{"compound": "Co in fcc Cu (at the Σ3 (111)[1-10] coherent twin STGB)", "system": "substituted for Cu, areal solute concentration 6.02 atoms/nm²", "method": "PBEsol + Landauer transport", "remark": "the same calculation in r2SCAN missed its lab check on pure metals' clean boundaries; the solute hardly binds there; the solute's site lies off the boundary plane; the functionals differ widely on the added resistance; what a magnetic solute adds depends strongly on the functional; may not be converged", "increase in resistance-area product over the clean boundary [fΩ m²]": 0.295, "resistance–area product (RA) [fΩ m²]": 0.321, "average electron reflection coefficient [%]": 26.4, "Landauer conductance divided by cross-sectional area [×10¹⁵ S/m²]": 0.8209}
{"compound": "Al at the Σ3 (111)[1-10] symmetric tilt grain boundary in bcc Mo", "system": "substituted for Mo, areal solute concentration 2.91 atoms/nm²", "method": "r2SCAN + Landauer transport", "remark": "this method missed its lab check on pure metals' clean boundaries; may not be converged", "increase in resistance-area product over the clean boundary [fΩ m²]": 0.135, "resistance–area product (RA) [fΩ m²]": 0.922, "average electron reflection coefficient [%]": 52.7, "Landauer conductance divided by cross-sectional area [×10¹⁵ S/m²]": 0.5717}
{"compound": "Al guest atoms at the symmetric (11-23)[1-100] tilt boundary of hcp Ru", "system": "substituted for Ru, areal solute concentration 1.21 atoms/nm²", "method": "PBEsol + Landauer transport", "remark": "the same calculation in r2SCAN missed its lab check on pure metals' clean boundaries; may not be converged", "increase in resistance-area product over the clean boundary [fΩ m²]": -0.006, "resistance–area product (RA) [fΩ m²]": 0.641, "average electron reflection coefficient [%]": 52.6, "Landauer conductance divided by cross-sectional area [×10¹⁵ S/m²]": 0.8199}
{"compound": "Cl substituting for Al at the Σ3 (111)[1-10] symmetric tilt grain boundary in CsCl-type RuAl", "system": "1.62 solute atoms per nm²", "method": "PBEsol + Landauer transport", "remark": "the same calculation in r2SCAN missed its lab check on pure metals' clean boundaries; may not be converged", "increase in resistance-area product over the clean boundary [fΩ m²]": 0.020, "resistance–area product (RA) [fΩ m²]": 1.51, "average electron reflection coefficient [%]": 67.6, "Landauer conductance divided by cross-sectional area [×10¹⁵ S/m²]": 0.4474}
{"compound": "Co at the Σ5 (210)[001] symmetric tilt grain boundary in fcc Rh", "system": "substituting for Rh, 3.1 solute atoms per nm²", "method": "PBEsol + Landauer transport", "remark": "the same calculation in r2SCAN missed its lab check on pure metals' clean boundaries; what a magnetic solute adds depends strongly on the functional; may not be converged", "increase in resistance-area product over the clean boundary [fΩ m²]": 0.082, "resistance–area product (RA) [fΩ m²]": 0.400, "average electron reflection coefficient [%]": 48.3, "Landauer conductance divided by cross-sectional area [×10¹⁵ S/m²]": 1.210}